Calculated properties

LaN₂OTa (Fmmm, No. 69) was studied in GGA-PBEsol, where its volume equals 12.9 Å³/atom.